Calculations on a freestanding (001)-oriented HfO2 thin film 6 cation layers thick, cut from the ferroelectric orthorhombic Pca2_1 phase (polarization axis c, +3% applied biaxial strain, adsorbate-free, faces identified by their as-cleaved polarity) with r2SCAN+rVV10 (remark: not checked against measurements; the film left that phase as it relaxed, and what it became depends on the search) yield an average bond length of 2-fold coordinated O at the negative polar surface of 1.97 angstrom, an average Bader charge of O bonded to 2 cations at the negative polar face of -1.21 e, an average bond length of 4-fold coordinated O at the negative polar surface of 2.24 angstrom and an average Bader charge of O bonded to 4 cations at the negative polar face of -1.38 e.

With r2SCAN+rVV10, we obtain for single Cs atom on freestanding pristine monolayer 1H-MoSe2 (adsorption site, 81-atom periodic sheet) (remark: the spin state depends on the k-mesh) a HOMO energy relative to the vacuum level on the atom's side of -2.93 eV and an E_LUMO − E_vac (atom side) of -2.85 eV.